First-principles data

AgCaF<sub>4</sub> [I4/mcm] (at 300 kelvin) was studied in r2SCAN meta-GGA, where its κ<sub>lat</sub> equals 4.1 W m-1 K-1, its lattice contribution to thermal conductivity in the isotopically pure limit equals 4.1 W m-1 K-1, its lattice thermal conductivity κ<sub>L</sub> for 100 nm grains equals 2.9 W m-1 K-1, its thermal diffusivity α (lattice only) equals 1.5 mm²/s, its heat capacity at constant volume (C<sub>v</sub>) equals 2.67 MJ/(m³ K) and its mode-heat-capacity-weighted average anharmonic linewidth as a percentage of frequency equals 3.0.

Ag<sub>2</sub>InO<sub>4</sub>Y [P-3m1] (at 300 kelvin) was studied in r2SCAN meta-GGA, where its κ<sub>lat</sub> equals 13 W m-1 K-1, its lattice contribution to thermal conductivity in the isotopically pure limit equals 13 W m-1 K-1, its lattice thermal conductivity κ<sub>L</sub> for 100 nm grains equals 7.8 W m-1 K-1, its thermal diffusivity α (lattice only) equals 5.8 mm²/s, its heat capacity at constant volume (C<sub>v</sub>) equals 2.20 MJ/(m³ K) and its mode-heat-capacity-weighted average anharmonic linewidth as a percentage of frequency equals 2.1.

Within r²SCAN+U, Ba<sub>2</sub>CoLa<sub>2</sub>O<sub>12</sub>Te<sub>2</sub> [R-3] (at 300 kelvin) is found to have a κ<sub>lat</sub> of 2.5 W m-1 K-1, a lattice contribution to thermal conductivity in the isotopically pure limit of 2.5 W m-1 K-1, a lattice thermal conductivity κ<sub>L</sub> for 100 nm grains of 1.9 W m-1 K-1, a thermal diffusivity α (lattice only) of 1.0 mm²/s, a heat capacity at constant volume (C<sub>v</sub>) of 2.39 MJ/(m³ K) and a mode-heat-capacity-weighted average anharmonic linewidth as a percentage of frequency of 2.7.

Ba<sub>3</sub>Co<sub>3</sub>O<sub>14</sub>P<sub>2</sub>Te [P321] (at 300 kelvin) was studied in r²SCAN+U, where its κ<sub>ph</sub> ∥ a equals 1.2 W m-1 K-1, its lattice thermal conductivity along the b axis equals 1.2 W m-1 K-1 and its lattice thermal conductivity along [001] equals 2.0 W m-1 K-1.

Within r2SCAN meta-GGA, O<sub>4</sub>SnZr [Cmmm] (at 600 kelvin) is found to have a κ<sub>ph</sub> ∥ a of 11 W m-1 K-1, a lattice thermal conductivity along the b axis of 12 W m-1 K-1 and a lattice thermal conductivity along [001] of 18 W m-1 K-1.

Within r²SCAN+U, MnO<sub>4</sub>P [C2/c] (at 600 kelvin) is found to have a κ<sub>lat</sub> of 4.6 W m-1 K-1, a lattice contribution to thermal conductivity in the isotopically pure limit of 4.6 W m-1 K-1, a lattice thermal conductivity κ<sub>L</sub> for 100 nm grains of 3.7 W m-1 K-1, a thermal diffusivity α (lattice only) of 1.4 mm²/s, a heat capacity at constant volume (C<sub>v</sub>) of 3.25 MJ/(m³ K) and a mode-heat-capacity-weighted average anharmonic linewidth as a percentage of frequency of 3.4.

Within r²SCAN+rVV10, AsBaMgSbSr [Cmc2<sub>1</sub>] (at 600 kelvin) is found to have a κ<sub>lat</sub> of 1.1 W m-1 K-1, a lattice contribution to thermal conductivity in the isotopically pure limit of 1.1 W m-1 K-1, a lattice thermal conductivity κ<sub>L</sub> for 100 nm grains of 0.87 W m-1 K-1, a thermal diffusivity α (lattice only) of 0.86 mm²/s, a heat capacity at constant volume (C<sub>v</sub>) of 1.24 MJ/(m³ K) and a mode-heat-capacity-weighted average anharmonic linewidth as a percentage of frequency of 3.2.

CrO<sub>2</sub>Sn [P6<sub>3</sub>/mmc] (at 600 kelvin) was studied in r²SCAN+U (remark: metallic, and in good metals electrons carry most of the heat; the lattice part leaves out scattering by electrons, so may be too high), where its κ<sub>ph</sub> ∥ a equals 14 W m-1 K-1, its lattice thermal conductivity along the b axis equals 14 W m-1 K-1 and its lattice thermal conductivity along [001] equals 6.1 W m-1 K-1.

Within r²SCAN+rVV10, NiP<sub>2</sub>S<sub>6</sub> [C2] (at 600 kelvin) is found to have a κ<sub>lat</sub> of 4.1 W m-1 K-1, a lattice contribution to thermal conductivity in the isotopically pure limit of 4.1 W m-1 K-1, a lattice thermal conductivity κ<sub>L</sub> for 100 nm grains of 2.9 W m-1 K-1, a thermal diffusivity α (lattice only) of 2.1 mm²/s, a heat capacity at constant volume (C<sub>v</sub>) of 1.97 MJ/(m³ K) and a mode-heat-capacity-weighted average anharmonic linewidth as a percentage of frequency of 2.2.

NiPdF6 [R-3] (at 600 K) was studied in r²SCAN+U, where its κ<sub>lat</sub> equals 5.9 W m-1 K-1, its lattice contribution to thermal conductivity in the isotopically pure limit equals 5.9 W m-1 K-1, its lattice thermal conductivity κ<sub>L</sub> for 100 nm grains equals 4.8 W m-1 K-1, its thermal diffusivity α (lattice only) equals 1.8 mm²/s, its heat capacity at constant volume (C<sub>v</sub>) equals 3.33 MJ/(m³ K) and its mode-heat-capacity-weighted average anharmonic linewidth as a percentage of frequency equals 4.4.

CrIrLaO<sub>6</sub> [P-31c] (at 300 kelvin) was studied in r²SCAN+U, where its κ<sub>ph</sub> ∥ a equals 4.7 W m-1 K-1, its lattice thermal conductivity along the b axis equals 4.7 W m-1 K-1 and its lattice thermal conductivity along [001] equals 4.1 W m-1 K-1.

RbGeIO6 [P312] (at 300 K) was studied in r2SCAN meta-GGA, where its κ<sub>ph</sub> ∥ a equals 8.6 W m-1 K-1, its lattice thermal conductivity along the b axis equals 8.6 W m-1 K-1 and its lattice thermal conductivity along [001] equals 1.4 W m-1 K-1.